Computed values

An Au-for-Pd substitution (Au_Pd) (next to 3 Ga, 4 Pd, 3 Sc and 1 Zr) in hexagonal ScZrPd₄Ga₂ in P6̄m2 (1 in 16) was studied in HSE06, where its substitution energy equals 0.58 eV.